We ran r2SCAN+D3(BJ) on C12H16CdN2S8 [#12] (biaxial ε∥ = +1.6%, (010) plane) and found that its computed smallest direct gap is 1.604 eV.

We ran r2SCAN+rVV10 on GeSb4S7 [#164] (biaxial ε∥ = +0.75%, (0001) plane) and found that its computed smallest direct gap is 0.533 eV.

We ran r2SCAN+rVV10 on As4Se2S3 [#15] (uniaxial [100] strain of -3.6%, laterally clamped) and found that its computed smallest direct gap is 0.900 eV.

When monoclinic fergusonite LuNbO4 (biaxial ε∥ = +1.5%, (001) plane) is calculated with HSE06 hybrid DFT, the computed smallest direct gap is 5.415 eV and the median energy of the optical transitions is 9.981 eV.